First-principles data

CdGa$_{2}$GeAs$_{4}$ (No. 121) (in the CdGa$_{2}$SnAs$_{4}$ lattice) was studied in PET-OMat-S+D3(BJ) (machine-learned potential), where its bulk modulus equals 46 GPa.

Na$_{2}$NiO$_{3}$ (No. 12) (in the Na$_{2}$PdO$_{3}$ lattice) was studied in MACE-MPA-0 (machine-learned potential), where its bulk modulus equals 41 GPa.

ZrHf2S (Cmcm) was studied in PBEsol, where its bulk modulus equals 137 GPa.

Co$_{4}$SiGe (No. 31) was studied in SevenNet-0 (machine-learned potential), where its bulk modulus equals 177 GPa.

Within PET-OMat-S (machine-learned potential), Fe$_{5}$Ge$_{2}$Si (No. 69) (remark: not the ground state) is found to have a bulk modulus of 219 GPa.

Ge$_{2}$SbTe$_{2}$Se (No. 6) was studied in rVV10, where its bulk modulus equals 24 GPa.

Within MACE-MPA-0 (machine-learned potential), CoPtNi$_{4}$Al$_{8}$ (No. 10) is found to have a bulk modulus of 145 GPa.

Rh3Ni3Ag2Al8 (P4/mmm) (on the lattice of Rh3Ni3Cu2Al8) was studied in r²SCAN, where its bulk modulus equals 219 GPa.